Simulation summary

Task: estimate the r2SCAN result for ZnTaO3F (P-1).
Answer: electron density-of-states effective mass 3.1 m_0, effective density of states in the conduction band at room temperature 1.4e+20 cm^-3, energy of the next conduction band above the lowest one 0.17 eV, hole effective mass 3.1 m_0, DOS effective mass m*_DOS (holes) 4.5 m_0 and valence band effective density of states Nv at room temperature 2.4e+20 cm^-3